We ran r2SCAN+rVV10 on wurtzite Al₀.₆₇Sc₀.₃₃N alloyed with La at 8.33% of the cation sites ((0001) film at +3% biaxial strain, one quasi-random Al28Sc16La4N48 cell) (remark: this method missed its lab check) and found that its k_t² is 29.3 %. When a 3-atom Ru cluster on Si(111), with one CH3 on each top Si atom (lowest form found, unreacted with the surface) is calculated with rev-vdW-DF2 (remark: the same calculation in r2SCAN+rVV10 missed its lab check; may include a change of the surface itself; an atom lies within the surface; includes the cost of raising sunken adatoms to the surface; rests on an intact structure that is metastable against reacting with the surface), the binding energy per atom relative to isolated adatoms (positive = bound) is -2.23 eV. When the reaction Ti(N(CH3)2)(Cp)* → Ti(N(CH3)2)* + (Cp)* on N/Ti-terminated TiN(100) is calculated with r2SCAN+rVV10//rev-vdW-DF2 (remark: this method puts whole depositions too far uphill), the reaction energy E_rxn, non-interacting separate adsorbates is 2.02 eV. When one oxygen atom captured by a single vacancy in cubic Rh (rhodium) (space group Fm3̄m, cubic) (O next to 3 Rh) is calculated with r2SCAN (remark: not checked against measurements), the vacancy trapping energy of interstitial oxygen neglecting zero-point energy (positive when trapping is favorable) is 1.54 eV and the interstitial O–vacancy binding energy including zero-point energy (positive = attractive) is 1.57 eV. We ran B2GP-PLYP-D3(BJ)//ωB97X-D3(BJ) on the gas-phase dissociative ionization e⁻ + BeS → Be + S⁺ + 2 e⁻ (remark: not checked against measurements) and found that its 0 K thermochemical limit for the reaction is 13.53 eV. When a Zn atom (neighbours O at 1.97, 1.97 and 2.02 Å; H at 1.64 Å; nearest metal Zn at 3.10 Å; 1.64 Å from the defect) at interstitial H (charge -1; as H on metal; nearest metals Zn at 1.6 Å, In at 2.0 Å, Ga at 2.9 Å, Ga at 3.1 Å and In at 3.3 Å) in reduced-density amorphous InGaZnO₄ (ρ = 5.24 g cm⁻³) is calculated with r2SCAN (remark: not checked against measurements; a learned potential made the glass; usually not the lowest form at this charge; without the cell's charged background, about 0.2 eV higher per unit of positive charge; with the core hole its sign may differ), the Zn 1s binding energy shift in the initial-state approximation, relative to the Zn mean in the pristine film is 0.01 eV and the Zn 1s BE shift (initial state only, same atom, defective minus pristine) is 0.04 eV. When wurtzite GaN alloyed with Lu at 33.3% of the cation sites (stress-free, one quasi-random Ga32Lu16N48 cell) is calculated with r2SCAN+rVV10 (remark: this method missed its lab check), the high-frequency dielectric constant perpendicular to the c axis is 5.81 and the ε_∞ parallel to c is 5.95. We ran ωB97M-V//r2SCAN+rVV10 on the reaction [C2H2N3]* + Ru(EtCp)2 → EtCp* + [C2H2N3]Ru(EtCp) (Ru(EtCp)2 = bis(ethylcyclopentadienyl)ruthenium) at a full inhibitor layer of 1,2,4-triazole (bound by triazole + OH* → C2H2N3* + H2O; 3.4 per nm²) on OH-terminated amorphous SiO₂ (4.1 OH nm⁻²) (1.45 nm² cell) (remark: not checked against measurements; one patch of a glass that a learned potential made; the by-product is still bonded; the slab has a lower form) and found that its relative energy of the intermediate still holding the byproduct (separated reactants = 0) is 1.21 eV. We ran RPBE on rescaled rev-vdW-DF2 geometries on atomic Si on the Ru(0001) surface (1.7 Si atoms/nm², most stable site) (remark: the same calculation in rev-vdW-DF2 missed its lab check on pure metals) and found that its adsorption energy (Si taken from solid Si, negative if exothermic) is -0.88 eV. We ran r2SCAN+rVV10 on the reaction [C4H9S]* + Mo(NtBu)2(NMe2)2 → NMe2* + [C4H9S]Mo(NtBu)2(NMe2) (Mo(NtBu)2(NMe2)2 = bis(tert-butylimido)bis(dimethylamido)molybdenum) at a full inhibitor layer of butanethiol (bound by BuSH → C4H9S* + ½ H2; 5.9 per nm²), less one molecule per cell, on bare Mo(110) surface (1.54 nm² cell) (remark: not checked against measurements; an inhibitor lifts off the surface, over an unknown barrier; from a constrained structure, not a true saddle) and found that its saddle-point energy relative to the isolated reactants is 5.62 eV. We ran r2SCAN on B at the Σ9 (114)[1-10] symmetric tilt grain boundary in fcc Ir (most stable interstitial site, one solute atom per 1.25 nm²) (remark: this method missed its lab check) and found that its segregation energy relative to an interstitial site in bulk Ir (negative = favorable segregation) is -1.68 eV. We ran RPBE on r2SCAN+rVV10 geometries on single V atom on free-standing monolayer 1H-WS₂ with a single W vacancy (remark: not checked against measurements; leaving the opening costs more) and found that its barrier to cross the sheet from its most stable binding site is 6.03 eV. We ran detailed balance with unit sticking on optB88-vdW//rev-vdW-DF2 on SiCl₃N(C(CH₃)(NCH₃))(CH₃) adsorbed on Ni/Si-terminated NiSi(111) (remark: the same calculation in rev-vdW-DF2 missed its lab check on binding energies; a lower, chelated state may have been missed) and found that its common logarithm of the desorption rate coefficient k_des in s⁻¹ at 200 °C is 6.5, its common logarithm of the desorption rate coefficient k_des in s⁻¹ at 300 °C is 9.0 and its common logarithm of the desorption rate coefficient k_des in s⁻¹ at 400 °C is 10.6. When W on Sc's site in Al3Sc (space group Pm-3m) is calculated with optB86b-vdW on r2SCAN geometries (remark: not checked against measurements), the E_sol(W), μ_W = E_bulk(W), μ_Sc = E_bulk(Sc) is 2.36 eV. When the Si₂H₆_ads → SiH₃SiH₂_ads + H_ads step on the Ru/Si-terminated surface of CsCl-type RuSi(110) is calculated with harmonic transition-state theory on r2SCAN+rVV10//rev-vdW-DF2 (remark: the same calculation in rev-vdW-DF2 missed its lab check on barriers; an adsorbate has partly split; it probably has a faster way to split), the log10 k_f(200 °C) in s⁻¹ is 8.4, the log10 k_f(300 °C) in s⁻¹ is 9.4 and the log10 k_f(400 °C) in s⁻¹ is 10.2. We ran r2SCAN+rVV10 on a surface W atom (bonded to 10 W, and to Mo and Cl of the adsorbate; 0.1 Å below the adsorbate-free surface's top heavy atom) beside the adsorbed product of the step MoO2Cl2 → MoOCl2* + O* on pristine W(110) (coverage 0.88 per nm²) (remark: the product may have lower forms) and found that its shortest W–W bond length is 2.65 Å, its maximum bond distance r_max(W–W) is 3.23 Å, its W–Mo bond length to the adsorbate is 2.45 Å and its W–Cl bond length to the adsorbate is 2.65 Å. When an O vacancy with added N near the interface of amorphous Al2O3 on amorphous InGaZn4O7 (0.2 Å into the amorphous InGaZn4O7 from interface 2) is calculated with HSE06 (remark: one site in one model; a metastable level; this method missed its lab check), the E(+1/0) − E_V, with E_V of amorphous InGaZn₄O₇ is 1.07 eV. When the gas-phase reaction WCl5(NiPr2) → WCl5 + NiPr2 is calculated with r2SCAN-D4//PBE0-D3(BJ) (remark: not checked against measurements; spin-orbit coupling is treated only roughly), the bond dissociation enthalpy, ΔH_298 is 178.2 kJ mol⁻¹. We ran LAK on r2SCAN geometries on an O atom (bonded to 3 In and 1 Zn; 3.73 Å from the defect) at an O vacancy (charge +2; the missing O was bonded to 4 In; nearest metals In at 2.1 Å, In at 2.4 Å, In at 2.5 Å, In at 2.6 Å and Zn at 3.7 Å) in amorphous phase of In-Ga-Zn-O with 5:1:3 cation stoichiometry (remark: such values missed their lab check; a learned potential made the glass) and found that its nuclear quadrupole coupling constant C_Q of ¹⁷O is 2.64 MHz. We ran rev-vdW-DF2 on the sublimation 1/2 W2(O2CCF3)4(s) → WC4F6O4(g) (molecules joined by long bonds, space group P-1, 1 formula unit per primitive cell, hypothetical packing copied from the Mo analogue) (remark: this method missed its lab check on differences between like compounds; probably too high, as the crystal has no thermal expansion or disorder; a very soft mode may overstate the entropy and pressure) and found that its ΔS_sub(298 K, 1 bar) is 280 J/(mol K). We ran HSE06 (partly with r2SCAN force constants) + T-matrix and Boltzmann transport on Ge_P in B3 aluminum phosphide (charge -1, no free-carrier scattering, 1e20 defects/cm³) (remark: the same calculation in r2SCAN missed its lab check on dopants that give free carriers; the defect's scattering is probably a little low) and found that its phonon thermal conductivity degradation (T = 300 K) is 45 % and its thermal resistivity increment ΔW (300 K) is 7.8 m K/kW. We ran r2SCAN ΔSCF on Ge on In's site next to Si on In's site in bixbyite In2O3 (space group Ia-3) (charge +2, on the In site with 6 O at 2.13 to 2.23 Å, atom: Si with 4 O at 1.66 to 1.70 Å, part of the defect) (remark: such values missed their lab check; the frozen core may make Si's shifts 10 to 20% too large) and found that its Si 2p XPS chemical shift vs. Si on the In site (q = +1) is -0.25 eV, its initial-state Si 2p binding-energy shift with respect to the Si_In defect with charge +1 is -0.56 eV and its final-state contribution to the Si 2p core-level shift relative to Si on the In site in charge state +1 is 0.31 eV. We ran optB88-vdW//r2SCAN+rVV10 on the reaction O-[C6H11]* + HfCl4 → O-HfCl3* + [C6H11]Cl at a full inhibitor layer of 3-hexyne (bound by hexyne + H* → C6H11*; 2.7 per nm²), less one molecule per cell, on amorphous MoO3 with 4.1 OH per nm² (a model of molybdenum's native oxide) (1.46 nm² cell) (remark: not checked against measurements; one patch of a glass that a learned potential made) and found that its final-state energy with products adsorbed, relative to reactants at infinite separation is 0.12 eV and its overall energy change of reaction from isolated reactants to isolated products is 0.94 eV. We ran r2SCAN+rVV10 on a surface N atom (bonded to 2 H and Si, and to Hf of the adsorbate; donating an H bond to N; level with the adsorbate-free surface's top heavy atom) beside the adsorbed product of the step N-H* + HfCl4 → N-HfCl3* + HCl on β-Si3N4(10-10) with 4.5 NH2 and 4.5 NH per nm² (coverage 0.76 per nm²) (remark: the product may have lower forms) and found that its distance from N to its nearest bonded H neighbour is 1.02 Å, its longest N–H bond length is 1.04 Å, its length of the N–Si bond is 1.80 Å, its N–Hf bond length to the adsorbate is 2.25 Å and its hydrogen-bond distance from the donated H to the N acceptor is 1.82 Å.